Calculated properties

Within DD-RSH-CAM, interstitial Pd in α-MoTe2 (remark: a lower state may be missing; a further charge may be stable; this method missed its lab check) is found to have an only stable charge state q of 0.00 e.
Within rev-vdW-DF2//r2SCAN+rVV10, the etch step F(g) → F (on its neighbour Si), with none of the surface's bonds parted (the first reaction of F• near the C-Si back bond of (*Si)2(*SiF)CF; C in place of the reacting Si atom) on (2×1)-reconstructed Si(100) carrying one F on every dimer atom (1.18 nm² cell) (remark: not checked against measurements; a structure isn't fully relaxed; its electronic state is in doubt) is found to have a ΔE_rxn (separated reactants → product) of -3.76 eV.